Calculated properties

r2SCAN+U+rVV10 predicts that trigonal Cl6 Mo1 Tl1 (P3̄1m) has a largest local moment of 2.16 μB, a magnetization of 0.00 T and an energetic preference for ferromagnetism over the lowest-lying alternative ordering of -9.9 meV per magnetic atom.
r2SCAN+rVV10 predicts that Mg3W2Cl12 (P-31m) has a largest local moment of 1.70 μB and a magnetization of 0.00 T.
DFT (r2SCAN) gives tetragonal Cr1 O4 V2 (I4₁md) a largest local moment of 2.30 μB and a magnetization of 0.00 T.
r2SCAN+rVV10 predicts that CrAt3 (R-3) has a largest local moment of 3.23 μB, a magnetization of 0.24 T and an energetic preference for ferromagnetism over the lowest-lying alternative ordering of 9 meV per magnetic atom.
DFT (PBE) gives V4FeP3 (P6322) a largest local moment of 1.39 μB, a magnetization of 0.00 T, an absolute value of the spin polarization at EF of 0.0 % and an energetic preference for ferromagnetism over the lowest-lying alternative ordering of -9 meV per magnetic atom.
DFT (r2SCAN) gives Mn2RhHg (I4/mmm) a largest local moment of 4.05 μB, a magnetization of 0.00 T, an absolute value of the spin polarization at EF of 0.0 % and an energetic preference for ferromagnetism over the lowest-lying alternative ordering of -98 meV per magnetic atom.
DFT (PBE) gives BaEuSiO4 (Cm) a largest local moment of 6.61 μB, a magnetization of 0.73 T, an absolute value of the spin polarization at EF of 100 % and an energetic preference for ferromagnetism over the lowest-lying alternative ordering of 1 meV per magnetic atom.
r2SCAN+rVV10 gives triclinic Br6 Cu1 Hg1 Rb2 (P1̄) a largest local moment of 0.50 μB, a magnetization of 0.00 T and an energetic preference for ferromagnetism over the lowest-lying alternative ordering of -5 meV per magnetic atom.
DFT (r2SCAN) gives Sc4Fe2AlSi3 (Cm) a largest local moment of 1.90 μB, a magnetization of 0.00 T, an absolute value of the spin polarization at EF of 12 % and an energetic preference for ferromagnetism over the lowest-lying alternative ordering of -71.2 meV per magnetic atom.
DFT (r2SCAN) gives NaCrOF2 (C2/c) a largest local moment of 2.26 μB, a magnetization of 0.00 T and an energetic preference for ferromagnetism over the lowest-lying alternative ordering of -110 meV per magnetic atom.
DFT (r2SCAN) gives tetragonal Bi2 F1 Na2 Yb2 (I4/mmm) a largest local moment of 0.29 μB, a magnetization of 0.00 T, an absolute value of the spin polarization at EF of 0.0 % and an energetic preference for ferromagnetism over the lowest-lying alternative ordering of -1 meV per magnetic atom.
r2SCAN+U+rVV10 predicts that CoI2 (I-42d) has a largest local moment of 2.57 μB, a magnetization of 0.00 T and an energetic preference for ferromagnetism over the lowest-lying alternative ordering of -33 meV per magnetic atom.
r2SCAN+rVV10 predicts that TcO2 (P21/c) has a largest local moment of 1.14 μB, a magnetization of 0.00 T and an energetic preference for ferromagnetism over the lowest-lying alternative ordering of -110.8 meV per magnetic atom.
r2SCAN+rVV10 predicts that rhombohedral VPS₃ (vanadium phosphorus trisulfide) (R3̄) has a largest local moment of 2.23 μB, a magnetization of 0.00 T and an energetic preference for ferromagnetism over the lowest-lying alternative ordering of -282 meV per magnetic atom.
r2SCAN+U predicts that cubic Cr1 F6 Pd1 Tl1 (F4̄3m) has a largest local moment of 2.48 μB, a magnetization of 0.42 T and an energetic preference for ferromagnetism over the lowest-lying alternative ordering of 21 meV per magnetic atom.
DFT (r2SCAN) predicts that monoclinic Cd3 O5 Pd1 Rb1 (P2/m) has a largest local moment of 0.48 μB, a magnetization of 0.00 T and an energetic preference for ferromagnetism over the lowest-lying alternative ordering of -19 meV per magnetic atom.